Crystal & System & Theory & Remark & ET,vert(+3→+2) − EV(GaN) [eV] & Reorganisation energy released in charge state +2 after vertical charge transition from +3 [eV] & ET,vert(+2→+3) − EV(GaN) [eV] & Reorganisation energy released in charge state +3 after vertical charge transition from +2 [eV] & Mass-weighted distortion ΔQ (+3/+2) [amu^½ Å] \\
\hline
near-interface V_Al in a pseudomorphic Al₀.₅Ga₀.₅N/GaN(0001) heterostructure & d = 1.6 Å from interface 1 into Al₀.₅Ga₀.₅N, the Ga face (0001) of GaN against Al₀.₅Ga₀.₅N, 4-fold N coordination & HSE & one site in one model; a metastable level; the defect moves or rebonds away from this site; includes a wider rearrangement of the stack; this method missed its lab check; includes rebonding & 2.06 & 1.03 & -0.12 & 1.14 & 4.1 \\